Calculated properties

DD-PBE0 on HSE06 geometries predicts that an Ir_Sn center in rutile tin(IV) oxide in P4₂/mnm (charge +2, spin 1/2, about D2h symmetry, nucleus: Sn with 6 O at 2.05 to 2.12 Å, 3.22 Å from the atom with the most spin, mean of 2 alike) (remark: the isotropic part lacks core polarization) has an isotropic ¹¹⁹Sn hyperfine coupling a of 92.1 MHz and an axial ¹¹⁹Sn hyperfine coupling b (A∥ = a + 2b) of -1.11 MHz.